amorphous SiO2 surface bearing 4.1 OH groups per nm², Mo(CO)6 adsorbed on a full inhibitor layer of trimethoxy(propyl)silane (bound by Si(nPr)(OMe)3 + H* → SiC5H13O2* + CH4O; 2.8 per nm²), less one molecule per cell,, in-plane cell area 1.45 nm²
functional: r2SCAN+rVV10
remark: not checked against measurements; one patch of a glass that a learned potential made; the slab has a lower form
energy change on adsorption of the intact molecule (negative if bound): -0.74 eV